| Formula | Symmetry | Case | Method | Remark | Result |
|---|---|---|---|---|---|
| trigonal S₆SnTaTi | P3m1 | - | N12 | - | calculated Eg 0.0 eV |
| monoclinic AgNi₄PdSn₈ | C2/m | under biaxial strain of -1% in the (001) plane | HSE | - | calculated Eg 0.0 eV |
| monoclinic HfS₄Se | P2/m | - | TASK | - | calculated direct gap Eg,dir 1.714 eV |
| monoclinic Cd₅HgS₃Se₂Te | Cm | under biaxial strain of -2.4% in the (001) plane | B1WC | - | calculated Eg 0.9 eV |
| PbAt2 | R-3m | - | LDA | - | directionally averaged hole effective mass (harmonic mean) 0.364 mₑ |
| tetragonal IrNb₄Ti₅ | P4/mmm | cell parameters taken from Ti₅Mo₄Ir | r2SCAN-L | - | DOS near EF (about ±0.2 eV) 1.430 states/eV per atom |
| cubic FNa₃Te | Pm-3m | +1.5% (001) biaxial strain, out-of-plane dimension fixed | r²SCAN | - | directionally averaged hole effective mass (harmonic mean) 0.827 mₑ; elastic strain energy 2.882 meV atom⁻¹; mean in-plane normal stress in the tension-positive convention 1.245 GPa |
| tetragonal BaCoO₆PbU | P4/nmm | - | GGA-PBEsol | - | crystal density 8.526 g/cm^3; mean nearest-neighbour distance 2.173 Å; cell length a 5.871 Å; length of lattice vector c 8.333 Å |
| rhombohedral C₃N₂NbZr₄ | R-3m | - | r²SCAN | - | volume 12 Å^3/atom |
| hexagonal BSn₃Ti₅ | P6₃/mcm | - | SevenNet-0 (machine-learned potential) | - | lowest optical phonon frequency at Γ (imaginary shown as negative) -208.0 cm-1 |
| orthorhombic Al₄AsInSb₄ | Imm2 | cell parameters taken from GaAl₄AsSb₄ | evGW0@PBEsol | - | calculated direct gap Eg,dir 1.764 eV |
| MgSnN2 | Cm | - | TPSS | doubtful | directionally averaged hole effective mass (harmonic mean) 1.397 mₑ |
| cubic C₄P₈SiSn | P-43m | - | PET-OMat-S (machine-learned potential) | without LO-TO splitting | highest phonon wavenumber at q = 0 (without LO–TO splitting) 1313 cm-1 |
| Hf3Zr2N4 | C2/m | +2.4% biaxial strain in the (001) plane | r²SCAN | - | volume 13 Å^3/atom |
| La3V2O7 | I4/mmm | - | HSE | not the ground state; doubtful: differences from other cells or methods may come from unequal k-meshes, smearings or other settings | maximum atom-resolved spin moment 1.805 μB |
| rhombohedral ytterbium borate | R-3c | - | rSCAN | 4f levels left out | calculated Eg 6.1 eV |